Simulation summary

- Pt<sub>2</sub>Ag (I4/mmm): optB88-vdW average volume per atom 16 A^3/atom
- Ag<sub>2</sub>FeVS<sub>4</sub> (Amm2): MACE-MPA-0 (machine-learned potential) (remark: not the ground state; doubtful) G<sub>H</sub> 8.61 GPa, Young's modulus (Voigt–Reuss–Hill average) 24.46 GPa, maximum phonon frequency at Γ (simulation cell) 328.5 cm⁻¹, ν<sub>H</sub> 0.420, polycrystalline P-wave velocity 3.797 km/s, polycrystalline shear wave velocity 1.409 km/s